Relaxed structures from a DFT study of Zn on Al's site in GaAlSb2 (P-4m2)

They can include metastable forms and reference structures, such as a clean host or a free molecule. Learned potentials proposed many of the starting structures, and made any amorphous part.

A periodic cell (Al11Ga12Sb24Zn, charge -1), relaxed in r2SCAN+rVV10:
48
Lattice="-4.3383 -8.6766 -6.1288 4.3383 -8.6766 6.1288 -8.6766 4.3383 6.1288" pbc="T T T"
Al -6.488 -6.505 -3.092
Zn -2.168 -6.511 -3.059
Al -2.169 -10.833 -3.036
Sb -2.172 -8.637 -1.566
Sb -2.164 -4.382 -1.567
Sb -2.167 -13.02 -1.53
Sb -6.499 -8.663 -1.524
Sb -6.498 -4.348 -1.527
Ga -0.015 -17.319 0.017
Ga -0.011 -13.049 0.022
Ga -8.68 -8.663 -0.007
Ga -4.305 -8.685 -0.011
Ga -0.038 -8.69 -0.016
Ga -8.658 -4.308 0.019
Ga -4.302 -4.319 -0.022
Ga -0.037 -4.319 -0.008
Sb 0.005 -10.853 1.517
Sb -4.343 -10.847 1.529
Sb -8.679 -6.5 1.528
Sb -4.34 -6.5 1.506
Sb 0 -6.507 1.502
Sb -4.333 -2.166 1.529
Sb 0.011 -2.157 1.523
Sb 0.05 -15.187 1.557
Sb -8.72 -2.169 1.558
Al -6.524 -2.165 3.044
Al -6.51 -10.85 3.082
Al -2.162 -10.854 3.067
Al 2.16 -10.863 3.09
Al -6.503 -6.509 3.068
Al -2.167 -6.504 3.053
Al 2.16 -6.507 3.058
Al -2.159 -2.156 3.068
Sb -6.507 -13.019 4.622
Sb -6.51 -8.676 4.615
Sb -2.169 -8.672 4.595
Sb 2.168 -8.675 4.594
Sb -6.52 -4.332 4.601
Sb -2.174 -4.336 4.6
Sb -6.524 -0.004 4.604
Ga -4.328 -8.707 6.146
Ga 0.001 -8.676 6.129
Ga -4.348 -4.343 6.132
Ga -0.001 -4.337 6.129
Sb -4.336 -2.163 7.648
Sb -4.35 -6.516 7.654
Sb -0.01 -6.506 7.656
Al -2.181 -6.504 9.202

A periodic cell (Al23Ga24Sb48Zn, charge -1), relaxed in r2SCAN+rVV10:
96
Lattice="8.6766 0 -12.2576 4.3383 13.0149 -6.1288 8.6766 4.3383 12.2576" pbc="T T T"
Al 10.857 10.853 -15.319
Sb 10.846 8.679 -13.779
Sb 10.859 13.026 -13.782
Sb 15.185 13.053 -13.818
Ga 8.689 13.015 -12.261
Ga 13.052 13.005 -12.276
Ga 8.667 0.036 -12.239
Ga 8.668 4.308 -12.242
Ga 8.678 8.669 -12.248
Ga 13.016 8.668 -12.247
Sb 17.347 15.181 -10.754
Sb 8.715 2.172 -10.704
Sb 8.685 6.496 -10.731
Sb 13.004 6.494 -10.732
Sb 8.677 10.846 -10.73
Sb 13.015 10.844 -10.734
Zn 10.845 2.168 -9.195
Al 6.514 6.504 -9.191
Al 10.845 6.492 -9.164
Al 10.851 10.848 -9.188
Al 15.183 10.843 -9.191
Al 6.506 10.857 -9.183
Sb 6.516 4.33 -7.655
Sb 10.845 4.298 -7.687
Sb 6.51 8.678 -7.651
Sb 15.183 8.673 -7.65
Sb 10.85 13.021 -7.657
Sb 15.187 13.019 -7.654
Sb 10.844 8.681 -7.65
Sb 6.508 13.022 -7.634
Ga 4.348 4.336 -6.132
Ga 12.975 4.349 -6.144
Ga 8.71 4.351 -6.149
Ga 4.342 8.683 -6.121
Ga 8.679 8.685 -6.118
Ga 13.012 8.677 -6.123
Ga 13.017 13.018 -6.131
Ga 17.356 13.014 -6.129
Ga 8.691 13.056 -6.114
Sb 4.34 2.168 -4.604
Sb 8.683 2.171 -4.627
Sb 4.341 6.506 -4.603
Sb 8.676 6.51 -4.604
Sb 13.014 6.508 -4.601
Sb 13.011 10.85 -4.604
Sb 17.355 10.847 -4.6
Sb 4.348 10.856 -4.605
Sb 8.669 10.863 -4.607
Sb 13.021 15.185 -4.604
Sb 17.36 15.182 -4.602
Al 2.171 2.169 -3.056
Al 6.523 2.17 -3.074
Al 10.847 2.17 -3.077
Al 2.172 6.501 -3.055
Al 6.514 6.506 -3.059
Al 10.844 6.513 -3.062
Al 15.179 6.51 -3.059
Al 15.18 10.848 -3.063
Al 10.837 10.857 -3.063
Al 15.188 15.187 -3.063
Al 6.51 10.861 -3.039
Sb 2.17 4.335 -1.509
Sb 6.509 4.334 -1.526
Sb 10.848 4.337 -1.526
Sb 15.186 4.335 -1.526
Sb 6.505 8.675 -1.521
Sb 10.843 8.683 -1.523
Sb 15.183 8.681 -1.522
Sb 10.831 13.027 -1.523
Sb 15.184 13.017 -1.519
Ga 4.349 4.303 0.016
Ga 8.679 4.336 -0.002
Ga 13.018 4.336 -0.002
Ga 8.674 8.674 0.005
Ga 13.014 8.676 0.001
Ga 8.638 13 -0.017
Ga 13.004 13.014 -0.005
Sb 8.67 6.504 1.528
Sb 13.008 6.505 1.524
Sb 8.676 10.842 1.527
Sb 13.016 10.848 1.526
Sb 13.013 15.179 1.527
Sb 4.3 2.171 1.557
Al 6.491 2.171 3.038
Al 15.201 6.509 3.035
Al 6.497 6.499 3.068
Al 10.84 6.506 3.065
Al 10.844 10.843 3.067
Al 10.83 15.186 3.055
Sb 6.492 4.329 4.608
Sb 10.844 4.34 4.613
Sb 10.846 8.675 4.61
Sb 10.85 13.017 4.604
Ga 8.664 4.334 6.128
Ga 8.675 8.673 6.135
Sb 8.676 6.503 7.658

A periodic cell (Al11Ga12Sb24Zn, charge -1), relaxed in HSE06:
48
Lattice="-4.3383 -8.6766 -6.1288 4.3383 -8.6766 6.1288 -8.6766 4.3383 6.1288" pbc="T T T"
Al -6.493 -6.506 -3.088
Zn -2.167 -6.508 -3.06
Al -2.167 -10.834 -3.039
Sb -2.172 -8.655 -1.553
Sb -2.168 -4.36 -1.554
Sb -2.174 -13.019 -1.534
Sb -6.501 -8.666 -1.528
Sb -6.5 -4.347 -1.533
Ga -0.014 -17.325 0.016
Ga -0.014 -13.046 0.017
Ga -8.679 -8.667 -0.002
Ga -4.311 -8.686 -0.007
Ga -0.033 -8.693 -0.011
Ga -8.659 -4.311 0.014
Ga -4.31 -4.323 -0.013
Ga -0.032 -4.317 -0.007
Sb 0.029 -15.187 1.549
Sb 0.006 -10.855 1.524
Sb -4.341 -10.849 1.534
Sb -8.678 -6.502 1.529
Sb -4.338 -6.504 1.516
Sb 0.002 -6.507 1.507
Sb -8.699 -2.169 1.547
Sb -4.33 -2.165 1.531
Sb 0.011 -2.158 1.53
Al -6.517 -2.164 3.044
Al -2.162 -10.853 3.067
Al 2.164 -10.858 3.088
Al -6.51 -10.848 3.078
Al -6.503 -6.508 3.067
Al -2.165 -6.504 3.054
Al 2.16 -6.507 3.06
Al -2.159 -2.157 3.067
Sb -6.507 -13.016 4.612
Sb -6.51 -8.675 4.607
Sb -2.17 -8.672 4.589
Sb 2.166 -8.674 4.592
Sb -6.517 -4.331 4.595
Sb -2.175 -4.336 4.594
Sb -6.518 -0.004 4.601
Ga -4.329 -8.704 6.143
Ga -0.002 -8.674 6.128
Ga -4.348 -4.342 6.13
Ga -0.005 -4.339 6.131
Sb -4.346 -6.513 7.656
Sb -0.01 -6.507 7.659
Sb -4.338 -2.167 7.653
Al -2.179 -6.505 9.202

A periodic cell (Al11Ga12Sb24Zn, net moment 1 μB), relaxed in HSE06:
48
Lattice="-4.3383 -8.6766 -6.1288 4.3383 -8.6766 6.1288 -8.6766 4.3383 6.1288" pbc="T T T"
Al -2.174 -10.828 -3.059
Al -6.504 -6.506 -3.098
Sb -2.182 -13.015 -1.532
Sb -6.51 -8.664 -1.525
Sb -2.181 -8.649 -1.541
Sb -2.176 -4.362 -1.541
Sb -6.507 -4.346 -1.532
Ga -0.018 -17.324 -0.003
Ga -0.019 -13.045 -0.001
Ga -4.324 -8.683 -0.012
Ga -0.032 -8.688 -0.02
Ga -8.665 -4.31 0.001
Ga -4.323 -4.325 -0.019
Ga -0.03 -4.321 -0.018
Sb -4.347 -10.85 1.534
Sb -0.005 -10.859 1.522
Sb -8.683 -6.498 1.53
Sb -4.348 -6.504 1.523
Sb -0.007 -6.506 1.515
Sb -4.335 -2.161 1.532
Sb -0.001 -2.154 1.529
Sb 0.019 -15.186 1.553
Sb -8.705 -2.167 1.553
Al -2.175 -6.502 3.048
Al 2.157 -6.505 3.046
Zn -10.847 -2.17 3.049
Al -6.52 -2.164 3.035
Al -2.17 -10.851 3.057
Al 2.158 -10.861 3.065
Al -6.514 -10.846 3.067
Al -6.511 -6.505 3.063
Al -2.167 -2.157 3.062
Sb -6.511 -13.015 4.612
Sb -6.515 -8.676 4.608
Sb -2.177 -8.672 4.589
Sb 2.158 -8.677 4.594
Sb -6.522 -4.329 4.598
Sb -2.183 -4.336 4.596
Sb -6.521 -0.001 4.601
Ga -4.334 -8.703 6.128
Ga -0.01 -8.674 6.116
Ga -4.354 -4.339 6.121
Ga -0.012 -4.336 6.12
Ga -4.347 0.01 6.117
Sb -4.35 -6.515 7.654
Sb -0.016 -6.506 7.656
Sb -4.343 -2.166 7.654
Al -2.183 -6.504 9.19

A periodic cell (Al11Ga12Sb24Zn, charge -1), relaxed in DD-RSH-CAM:
48
Lattice="-4.3383 -8.6766 -6.1288 4.3383 -8.6766 6.1288 -8.6766 4.3383 6.1288" pbc="T T T"
Al -6.499 -6.507 -3.09
Zn -2.167 -6.508 -3.059
Al -2.166 -10.839 -3.038
Sb -2.168 -4.346 -1.55
Sb -2.176 -13.022 -1.541
Sb -6.501 -8.665 -1.533
Sb -2.172 -8.669 -1.55
Sb -6.498 -4.349 -1.541
Ga -0.017 -17.327 0.012
Ga -0.016 -13.043 0.013
Ga -8.679 -8.668 -0.002
Ga -4.314 -8.689 -0.003
Ga -0.03 -8.695 -0.007
Ga -8.656 -4.314 0.011
Ga -4.312 -4.32 -0.009
Ga -0.029 -4.314 -0.003
Sb 0.015 -15.187 1.545
Sb -4.343 -10.851 1.543
Sb 0.007 -10.857 1.531
Sb -8.678 -6.502 1.534
Sb -4.339 -6.504 1.522
Sb 0.001 -6.506 1.512
Sb -8.685 -2.169 1.544
Sb -4.328 -2.162 1.539
Sb 0.013 -2.156 1.537
Al -6.512 -2.164 3.044
Al -2.162 -10.853 3.066
Al 2.164 -10.853 3.089
Al -6.511 -10.848 3.08
Al -6.503 -6.507 3.066
Al -2.165 -6.503 3.052
Al 2.16 -6.507 3.057
Al -2.157 -2.156 3.069
Sb -6.507 -13.018 4.607
Sb -6.509 -8.674 4.601
Sb -2.168 -8.671 4.58
Sb 2.164 -8.671 4.585
Sb -6.516 -4.331 4.589
Sb -2.175 -4.336 4.588
Sb -6.517 -0.004 4.596
Ga -4.325 -8.701 6.139
Ga -0.003 -8.674 6.128
Ga -4.348 -4.342 6.13
Ga -0.005 -4.339 6.132
Sb -4.347 -6.513 7.661
Sb -0.015 -6.507 7.664
Sb -4.337 -2.167 7.659
Al -2.182 -6.505 9.202

A periodic cell (Al11Ga12Sb24Zn, net moment 1 μB), relaxed in DD-RSH-CAM:
48
Lattice="-4.3383 -8.6766 -6.1288 4.3383 -8.6766 6.1288 -8.6766 4.3383 6.1288" pbc="T T T"
Al -2.173 -10.833 -3.058
Al -6.51 -6.507 -3.099
Sb -2.184 -13.018 -1.54
Sb -6.51 -8.663 -1.53
Sb -2.181 -8.664 -1.538
Sb -6.505 -4.347 -1.54
Sb -2.176 -4.347 -1.539
Ga -0.02 -17.326 -0.007
Ga -0.021 -13.043 -0.005
Ga -4.326 -8.686 -0.009
Ga -0.03 -8.691 -0.017
Ga -8.662 -4.313 -0.003
Ga -4.325 -4.322 -0.015
Ga -0.028 -4.318 -0.014
Sb -4.349 -10.853 1.542
Sb -0.005 -10.86 1.529
Sb -8.683 -6.499 1.536
Sb -4.349 -6.504 1.529
Sb -0.007 -6.506 1.519
Sb -4.332 -2.159 1.54
Sb 0.001 -2.152 1.537
Sb 0.006 -15.187 1.55
Sb -8.691 -2.167 1.551
Al -2.174 -6.501 3.046
Zn -10.847 -2.17 3.05
Al -6.515 -2.164 3.036
Al -2.17 -10.851 3.057
Al 2.158 -10.857 3.065
Al -6.515 -10.846 3.069
Al -6.512 -6.505 3.063
Al -2.165 -2.156 3.063
Sb -6.511 -13.017 4.606
Sb -6.515 -8.675 4.602
Sb -2.175 -8.671 4.58
Sb 2.156 -8.674 4.585
Sb -6.521 -4.329 4.593
Sb -2.183 -4.336 4.59
Sb -6.521 -0.001 4.596
Ga -4.331 -8.701 6.125
Ga -0.01 -8.674 6.115
Ga -4.353 -4.339 6.12
Ga -0.013 -4.337 6.12
Ga -4.347 0.009 6.117
Sb -4.351 -6.515 7.659
Sb -0.021 -6.506 7.662
Sb -4.342 -2.166 7.66
Al -2.186 -6.505 9.191
Al -6.52 -2.167 9.173
